Simulation summary

With r2SCAN+rVV10, we obtain for the (103) face of Sc1 Se3 Y1 (Fddd) a surface energy of 0.62 J/m².